First-principles data

crystal, symmetry, system, functional, remark, result
rhombohedral GdKS2, "R-3m, rhombohedral", "N replacing S, 3.85% N-doped", DFT (r2SCAN), -, total magnetization of the cell 90 Bohr magnetons; max. atomic spin moment ms 7.001 Bohr magnetons
tetragonal MnCd4Se4Te, "I-4, tetragonal", "I replacing Te, site fraction 1/4", DFT (r2SCAN), "doubtful: the moment doesn't fit the electron count, so bands are partly filled on this k-mesh", total magnetization of the cell 19.25 Bohr magnetons; max. atomic spin moment ms 4.413 Bohr magnetons
t-HfO2, -, "Bi replacing Hf, site fraction 1/16", optB86b-vdW, -, total magnetization of the cell 0.997 Bohr magnetons; max. atomic spin moment ms 0.167 Bohr magnetons
wurtzite ZnS, "P6_3mc, hexagonal", "Sb replacing Zn, 5.56% Sb-doped", DFT-LDA, -, total magnetization of the cell 0.969 Bohr magnetons; max. atomic spin moment ms 0.591 Bohr magnetons
zinc-blende BeSe, "F-43m, cubic", "I replacing Se, 6.25% I-doped", mBJ, doubtful, total magnetization of the cell 0.085 Bohr magnetons; max. atomic spin moment ms 0.002 Bohr magnetons
ZrVO4F, C2/m, "neutral F vacancy, 28-atom cell", DFT (PBEsol), -, total magnetization of the cell 0.985 Bohr magnetons; max. atomic spin moment ms 0.230 Bohr magnetons
tetragonal GeS2, "P4_2/nmc, tetragonal", "Au replacing Ge, site fraction 1/8", SCAN+rVV10, -, total magnetization of the cell 1 Bohr magnetons; max. atomic spin moment ms 0.105 Bohr magnetons
orthorhombic BeCsBr3, "Cmc2_1, orthorhombic", "Se replacing Br (next to 2 Be), site fraction 1/18", GAM, -, total magnetization of the cell 0.999 Bohr magnetons; max. atomic spin moment ms 0.456 Bohr magnetons
cubic ZrBaO3, "Pm-3m, cubic", "La replacing Zr, site fraction 1/8", optB88-vdW, -, total magnetization of the cell 0.999 Bohr magnetons; max. atomic spin moment ms 0.122 Bohr magnetons
rhombohedral Ga2InScN4, "R-3m, rhombohedral", "neutral missing Sc atom, supercell size: 32 atoms", r²SCAN-L, -, total magnetization of the cell 3 Bohr magnetons; max. atomic spin moment ms 0.196 Bohr magnetons
cubic K4H3F, "Pm-3m, cubic", "neutral missing K atom (next to 2 F and 4 H), supercell size: 32 atoms", DFT (PBEsol), -, total magnetization of the cell 1 Bohr magnetons; max. atomic spin moment ms 0.036 Bohr magnetons
triclinic CdBaP2O7, "P-1, triclinic", "neutral missing P atom (site 1 of 2), supercell size: 44 atoms", r²SCAN+D3(BJ), -, total magnetization of the cell 1 Bohr magnetons; max. atomic spin moment ms 0.324 Bohr magnetons
Al2NP, P3m1, "O substituting for P (site 2 of 2), 1 in 8", DFT (PBEsol), doubtful, total magnetization of the cell 0.179 Bohr magnetons; max. atomic spin moment ms 0.008 Bohr magnetons
orthorhombic VCu3Se2Te2, "Cmm2, orthorhombic", "neutral antisite Cu on the Te sublattice, supercell size: 32 atoms", DFT-LDA, -, total magnetization of the cell 1 Bohr magnetons; max. atomic spin moment ms 0.887 Bohr magnetons
rhombohedral La4Sr3O9, "R3, rhombohedral", "neutral antisite Sr on the La sublattice (site 2 of 4), supercell size: 32 atoms", HLE16, -, total magnetization of the cell 0.995 Bohr magnetons; max. atomic spin moment ms 0.167 Bohr magnetons
CdAs2, I4122, "Re substituting for Cd, 1 in 8", PBEsol+SOC, doubtful, total magnetization of the cell 0.362 Bohr magnetons; max. atomic spin moment ms 0.197 Bohr magnetons; largest magnitude of the atomic orbital moment μL 0.012 Bohr magnetons
half-Heusler PtTiGe, "F-43m, cubic", "Lu replacing Pt, 6.25% Lu-doped", BLYP, doubtful: the cell's symmetry or starting geometry may have kept it from a lower structure, total magnetization of the cell 2.999 Bohr magnetons; max. atomic spin moment ms 0.628 Bohr magnetons
orthorhombic FeAgF4, "Cmcm, orthorhombic", "Ru replacing Fe, site fraction 1/6", DFT (PBEsol), not the ground state, total magnetization of the cell 26 Bohr magnetons; max. atomic spin moment ms 3.966 Bohr magnetons
orthorhombic InZnNO, "Pmc2_1, orthorhombic", "Cd replacing In, site fraction 1/8", BEEF-vdW, "doubtful: the moment doesn't fit the electron count, so bands are partly filled on this k-mesh", total magnetization of the cell 0.674 Bohr magnetons; max. atomic spin moment ms 0.116 Bohr magnetons
tetragonal CrZr2HfN4, "I-4m2, tetragonal", "neutral antisite Zr on the Hf sublattice, supercell size: 32 atoms", HSE03, -, total magnetization of the cell 13.46 Bohr magnetons; max. atomic spin moment ms 3.084 Bohr magnetons
monoclinic AgCsTeS3, "P2_1/c, monoclinic", "Cd replacing Ag, site fraction 1/4", DFT (PBEsol), doubtful, total magnetization of the cell 1 Bohr magnetons
rhombohedral BiCd2YO6, "R3, rhombohedral", "neutral H interstitial, supercell size: 30 atoms", DFT (PBEsol), -, total magnetization of the cell 0.920 Bohr magnetons; max. atomic spin moment ms 0.166 Bohr magnetons
rhombohedral ZnCd4Mg2Se7, "R3m, rhombohedral", "neutral missing Cd atom (site 3 of 4), supercell size: 42 atoms", AM05, "doubtful: the moment doesn't fit the electron count, so bands are partly filled on this k-mesh", total magnetization of the cell 1 Bohr magnetons; max. atomic spin moment ms 0.451 Bohr magnetons
Hg3SeTe2, P3m1, "Sb substituting for Te (site 3 of 4), 1 in 16", DFT (r2SCAN), "doubtful: the moment doesn't fit the electron count, so bands are partly filled on this k-mesh", total magnetization of the cell 0.770 Bohr magnetons; max. atomic spin moment ms 0.127 Bohr magnetons